Crystal  Symmetry  Case  Theory  Remark  Result  expt.
ordered SnS0.5Se0.5  -  free-standing 2D crystal, on the lattice of Pb2SSe  PBEsol  doubtful: the k-points may have missed a band edge, or a crossing of bands  EA 3.52 eV  -
intermetallic Ni3Ag2CuSn2  Pm, no. 6  +1.5% biaxial strain in the (010) plane  r2SCAN  -  electronic density of states near the Fermi level (within about 0.2 eV) 0.467 states/eV per atom; strain energy 3.439 meV per atom; half-trace of the in-plane stress tensor (compression negative) 2.547 GPa  -
BST50 (BaSrTi2O6)  Fm-3m, no. 225  -3% biaxial strain in the (001) plane  rigid-ion Morse (force field)  -  V/N 12.1 Å³ per atom  -
Rh3O4  Fd-3m  -  WC  -  net spin moment 0.00 μB/atom  -
ordered RbI0.5Br0.5  P4/mmm, no. 123  -  PBE+D3  -  formation energy per atom -1.92 eV atom⁻¹  -
Zn4Te3Se  P-43m  -  PET-OMAD-S (machine-learned potential)  -  Hill-averaged shear modulus GH 23.96 GPa; modulus of elasticity (Hill average) 62.20 GPa; second-order elastic constant C11 71.78 GPa; second-order elastic constant C12 41.15 GPa; second-order elastic constant C44 32.34 GPa; Poisson's ratio (Voigt–Reuss–Hill average) 0.298  -
intermetallic PtNi4Zn5  C2/m, no. 12  -3% uniaxial strain along [100]  PBEsol  -  strain energy 4.151 meV per atom; uniaxial stress (tension positive) -3.399 GPa  -
antifluorite potassium oxide  -  -  TASK  -  effective mass of electrons 0.50 m_e  -
As1 Ca4 O3 Rb1  P-6m2, no. 187  +1.6% uniaxial strain along [0001]  PBE  without LO-TO splitting  ω_max(Γ) 484 cm⁻¹  -
magnesium lanthanum scandium oxide MgLaScO4  I4mm, no. 107  -  PBE  doubtful: it includes the strain energy of another functional's geometry  formation energy per atom -2.85 eV atom⁻¹  -
AuCu3-type YTl3  -  -  PBE  doubtful  electronic density of states near the Fermi level (within about 0.2 eV) 0.497 states/eV per atom  -
hexagonal diamond Si  P63/mmc  +1% biaxial strain in the (10-10) plane  PBEsol  -  theoretical minimum direct band gap 0.920 eV  unstrained Si (phase not stated): smallest direct gap 3.4 eV (4.2 K, at Γ point)
intermetallic CoAu2Cu  C2/m, no. 12  -1% biaxial strain in the (100) plane  RPBE  -  V/N 15.4 Å³ per atom  -
intermetallic Co2MnTi  Fm-3m, no. 225  on the lattice of Co2MnGa  LDA (VWN)  -  net spin moment 1.20 μB/atom  -
silver gallium oxide Ag3GaO3  R32, no. 155  -  SevenNet-0 (machine-learned potential)  -  lowest zone-center optical phonon frequency (negative if imaginary) -111.9 cm⁻¹  -
ordered Ga0.75Al0.25As  Amm2, no. 38  +6.75% shear strain between [100] and [010]  HSE06  -  theoretical band gap 1.15 eV  Ga0.75Al0.25As (alloy, F-43m): band gap 1.81 eV (film, 300 K, direct, reflectivity)